{"compound": "clean ruthenium (0001) surface", "system": "reaction AlMe2(OiPr) → AlMe(OiPr)* + Me* (AlMe2(OiPr) = isopropoxodimethylaluminium) at a full inhibitor layer of bis(dimethylamino)dimethylsilane (bound by SiMe2(NMe2)2 → SiC6H17N2* + ½ H2; 1.9 per nm²), less one molecule per cell,, 1.57 nm² cell, gas at 10 Pa", "method": "transition-state theory on optB88-vdW//r2SCAN+rVV10", "remark": "not checked against measurements; from a constrained structure, not a true saddle; the product can fall back, so it assumes a further step that takes 1 s; with estimated vibrations", "log10 of the net rate per site in s⁻¹, ignoring competing reactions (150 °C)": -1.4, "log10 of the net rate per site in s⁻¹, ignoring competing reactions (250 °C)": -1.2, "log10 of the net rate per site in s⁻¹, ignoring competing reactions (350 °C)": -1.0}
{"compound": "AuAl2", "space_group": "Fm-3m", "system": "N migration by the interstitial mechanism, at the highest saddle for diffusion in three dimensions, N next to 2 Al and 1 Au", "method": "r2SCAN", "remark": "rough, from a coarse k-mesh", "relaxation volume [Å³]": 8.4}